Relaxed structures from a DFT study of the gas-phase ligand exchange GeH2Cl2 + AlH3 → GeH3Cl + AlH2Cl

They can include metastable forms and fragments. Learned potentials proposed many of the starting structures.

The products' complex (1 Al, 2 Cl, 1 Ge and 5 H atoms, singlet), relaxed in ωB97X-D3(BJ):
9
pbc="F F F"
Cl -1.397 1.74 0.374
Ge 1.526 -0.033 0.677
H 1.237 0.754 1.946
H 2.722 -0.978 0.812
Cl -0.157 -1.46 0.468
Al -1.645 -0.014 -0.831
H 1.524 0.765 -0.618
H -2.999 -0.804 -0.656
H -0.811 0.03 -2.174

The reactants' complex (1 Al, 2 Cl, 1 Ge and 5 H atoms, singlet), relaxed in ωB97X-D3(BJ):
9
pbc="F F F"
Cl -1.788 -1.496 2.589
Ge -0.385 -0.976 1.056
H 0.937 -0.656 1.729
H -0.5 -2.011 -0.046
Cl -1.23 0.912 0.298
Al 0.613 1.09 -1.327
H -0.187 1.011 -2.693
H 1.322 2.42 -0.837
H 1.219 -0.294 -0.768
